B4Nb3 (#71) / PET-OMat-S (machine-learned potential) (remark: without LO-TO splitting) / highest-frequency Γ mode without LO–TO splitting: 731 cm-1
Al2Mg3O6 (#160) / GAM (remark: doubtful: it includes the strain energy of another functional's geometry) / E_f: -2.24 eV per atom
SeTeW (#8) / rVV10 / mean atomic volume: 24.0 Å^3/atom
Br3ClV (#31), P = 4 GPa / SCAN+rVV10 / net spin moment: 0.20 Bohr magnetons per atom
ordered VNi2Al0.5Ga2.5 (#139) / PBEsol / electronic density of states near the Fermi level (within about 0.4 eV): 0.518 states/eV per atom / Hill-averaged shear modulus G_H: 70.40 GPa / Hill Young's modulus E_H: 185.9 GPa / max. Γ phonon freq. (computed cell): 334.0 cm-1 / excess enthalpy over a mechanical mixture of P4/mmm VNi2Al3 and P4/mmm VNi2Ga3: -17.51 meV atom⁻¹ / VRH Poisson's ratio: 0.320
As4Ga2In5Sb3 (#160), under uniaxial strain of -2.4% in the [0001] direction / PBEsol / lowest q = 0 optical phonon frequency ν_opt (minus sign if imaginary): 21.16 cm-1
HfNbCr4 (F-43m), -1.5% biaxial strain in the (110) plane / PBEsol / electronic density of states near the Fermi level (within about 0.2 eV): 0.635 states/eV per atom / elastic strain energy: 6.980 meV atom⁻¹ / direction-averaged in-plane stress σ_ip (positive for tension): -5.383 GPa
In2PAs (P3m1), -2.4% biaxial strain in the (0001) plane / r²SCAN+D3(BJ) / theoretical minimum direct band gap: 0.502 eV
C2GeZr (#156) / HSE06 (remark: doubtful: it includes the strain energy of another functional's geometry) / E_f: 0.19 eV per atom
CaCu2GeTe4 (#121) / r2SCAN / theoretical minimum direct band gap: 0.921 eV
ordered Ti0.25Zr0.75S1.25Se0.75 (#156) / rVV10 / elastic tensor component C44: 6.19 GPa / VRH Poisson's ratio: 0.279
Hf2S4Se4TaV (#12) / r²SCAN+rVV10 / E_f: -1.35 eV per atom
chalcopyrite zinc silicon nitride / PET-MAD-S 1.6+D3(BJ) (machine-learned potential) / bulk modulus B_0: 210 GPa
RhSiTi (#194) / r2SCAN / intrinsic resistivity at 300 K: 26.6 μΩ·cm
Co4IrSc (#216) / LDA / net spin moment: 1.08 Bohr magnetons per atom
Cu2Sb-type manganese aluminum germanide (#129), under uniaxial strain of -2% in the [001] direction / WC / electronic density of states near the Fermi level (within about 0.2 eV): 0.536 states/eV per atom / near-E_F spin polarization: -21.29 % / maximum site-projected spin moment: 1.946 Bohr magnetons [observed: unstrained MnAlGe (Cu2Sb type, P4/nmm): ordered moment 1.7 μB (for Mn, M(I) site)]